Simulation summary

Ti6GaC (R-3), (11-20) surface, 7.7 Å film
functional: r2SCAN
surface energy γ: 2.16 J/m2

Co2GaGe2 (P-3m1), (0001) surface, 9.4 Å film
functional: LDA
surface energy γ: 1.36 J/m2

CsKC$_{2}$ (Pnma, #62), (010) facet, 11.7 Å slab
functional: rev-vdW-DF2
remark: doubtful: it includes the strain energy of another functional's geometry
surface energy γ: 0.38 J/m2

dithallium tritelluride (C2/c, #15), (010) facet, 9.7 Å slab
functional: SG4
remark: doubtful: it includes the strain energy of another functional's geometry
surface energy γ: 0.23 J/m2

Au$_{4}$Ag$_{3}$In$_{2}$ (C2/m, #12), (001) facet, 8.4 Å slab
functional: HSE06
remark: doubtful: it includes the strain energy of another functional's geometry
surface energy γ: 0.92 J/m2

Ti$_{3}$Se$_{4}$ (C2/m, #12), (010) facet, 3.5 Å slab
functional: PBEsol
surface energy γ: 0.66 J/m2

Ti$_{2}$Ga$_{3}$ (P4/m, #83), (110) facet, 8.8 Å slab
functional: HSE06
remark: doubtful: it includes the strain energy of another functional's geometry
surface energy γ: 2.20 J/m2

Fe$_{2}$CoPt$_{3}$ (P2/m, #10), (110) facet, 9.2 Å slab
functional: PBEsol
surface energy γ: 2.43 J/m2

CrPd$_{2}$Au$_{6}$ (C2/m, #12), (001) facet, 12.1 Å slab
functional: r2SCAN
remark: not the ground state
surface energy γ: 1.25 J/m2

Co$_{2}$Ni (I4/mmm, #139), (110) facet, 8.6 Å slab
functional: AM05
remark: doubtful: it includes the strain energy of another functional's geometry
surface energy γ: 3.12 J/m2

YHfSb (P4/nmm, #129), (100) facet, 8.5 Å slab
functional: optB86b-vdW
remark: doubtful: it includes the strain energy of another functional's geometry
surface energy γ: 1.59 J/m2

LiCaSn (P-6m2), (11-20) surface, 9.7 Å film
functional: mBEEF
remark: doubtful: it includes the strain energy of another functional's geometry
surface energy γ: 0.76 J/m2